Computed values

We ran r2SCAN meta-GGA on the Σ27 (552)[1-10] symmetric tilt grain boundary in bcc W and found that its nearest-neighbour W–W spacing (minimum) is 2.46 angstrom.